DFT results

At the RPBE//rev-vdW-DF2 level, the surface reaction SiHN(C(CH3)(NCH3))(CH3)(ads) → Me-amd(ads) + SiH(ads) on Ru(10-11) (Me-amd: N,N'-dimethylacetamidinate) shows an Ea from the adsorbed reactant of 0.30 eV.

According to binary-encounter-Bethe (BEB) theory on Hartree-Fock orbitals with an ωB97M-V threshold, gaseous As(vinyl)3 (name: trivinylarsine) (remark: not checked against measurements) has a maximum total electron ionization cross section σ_max of 18.3 Å² and an electron energy E_max at peak ionization cross section of 69 eV.

According to optB88-vdW//rev-vdW-DF2, C2H6* on Si-terminated NbSi2(10-12) (remark: the same calculation in rev-vdW-DF2 missed its lab check on binding energies) has a Gibbs free energy change on adsorption (harmonic) at 200 °C and 10 Pa of 0.66 eV, a Gibbs free energy change on adsorption (harmonic) at 300 °C and 10 Pa of 0.84 eV and a Gibbs free energy change on adsorption (harmonic) at 400 °C and 10 Pa of 1.02 eV.

At the RPBE//r²SCAN+rVV10 level, the etch reaction SrF2(s) + C2H6(g) → SrF(C2H5)(g) + HF(g) of SrF2 bulk (space group Fm-3m) (remark: only r2SCAN+rVV10 has a lab check's verdict) shows a ΔE_rxn per atom removed (overall reaction) of 6.15 eV.

According to HSE06 (relaxed in HSE06), interstitial F in amorphous In-Zn oxide (In:Zn = 5:1) (at a site where it rests at charge -1 as a fluoride ion, with F bonded to Zn at 1.94 Å, In at 2.15 Å, Fermi level at the conduction band minimum, against ½F2) (remark: a learned potential made the glass; not checked against measurements; one site in one model) has an E_f (q = -1) of -2.81 eV.

At the LAK on r²SCAN geometries level, the F-43m GaAs host with nitrogen incorporated at 3.12% of the arsenic lattice positions (6.9×10²⁰ cm⁻³) (periodically repeated neutral dopants, lattice constants fixed at the undoped r2SCAN values, no SOC) (remark: not checked against measurements) shows a ratio of free-carrier concentration in the host bands to dopant concentration of 0.00.

According to transition-state theory on PBE0-D3(BJ), the gas-phase reaction SiH3(NMe2) → SiH(NMe2) + H2 (remark: not checked against measurements) has a log10[k∞(200 °C)/s⁻¹] of -13.4, a log10[k∞(300 °C)/s⁻¹] of -8.7 and a log10[k∞(400 °C)/s⁻¹] of -5.4.

At the transition-state theory on rev-vdW-DF2//r²SCAN+rVV10 level, the reaction N-H* + Si2H6 → N-SiH3* + SiH4 on NH2/NH-terminated amorphous Si3N4 (4.3 NH2/nm², 4.3 NH/nm²) (1.16 nm² supercell, gas pressure 10 Pa) (remark: this method missed its lab check on sticking probabilities; a lower path may exist; its edge-sharing tetrahedra may be unusually reactive; one patch of a glass that a learned potential made; the slab has a lower form; with estimated vibrations) shows an Arrhenius activation energy of the surface reaction starting from the adsorbed state at 250 °C of 1.27 eV, a log10 of the first-order rate constant for reaction of the adsorbed species, in s⁻¹, at 250 °C of 0.5, a decadic logarithm of the reverse reaction rate constant, k in s⁻¹, at 250 °C of -4.2 and a log10 of the reactive sticking coefficient at 250 °C of -12.1.

At the a collision-limit estimate on CCSD(T)//PBE0-D3(BJ) level, the gas-phase reaction SiH2(OH2) → SiH2 + H2O (remark: not checked against measurements) shows a log10(k∞,max/s⁻¹) at 200 °C of 10.3, a log10(k∞,max/s⁻¹) at 300 °C of 11.3 and a log10(k∞,max/s⁻¹) at 400 °C of 12.0.

According to rev-vdW-DF2, single-layer HfS2 capped with an oppositely oriented SnS2 monolayer in the AbC AcB arrangement (site order bottom to top, uppercase = anion, coherently strained layers) (remark: not checked against measurements) has a theoretical band gap of 1.15 eV.

At the PBEsol level, YZnAl (space group P6_3/mmc, no. 194) (r2SCAN-relaxed structure) shows an areal ballistic conductance for transport normal to the (0001) plane of 0.429 ×10¹⁵ S/m², an areal ballistic conductance for transport normal to the (10-10) plane of 0.507 ×10¹⁵ S/m², an areal ballistic conductance for transport normal to the (11-20) plane of 0.530 ×10¹⁵ S/m² and an areal ballistic conductance for transport normal to the (10-11) plane of 0.520 ×10¹⁵ S/m².

At the r²SCAN-D4//ωB97X-D3(BJ) level, the gas-phase reaction CH3CH2OH + cyclo[OSiH2OSiH2] → CH3CH2OSiH2OSiH2OH (second reactant: a molecular model of a siloxane ring of two Si; surface modeled: silica) (remark: not checked against measurements) shows an activation enthalpy ΔH‡ at 298 K for the singlet pathway from isolated reactants of 11.9 kJ/mol.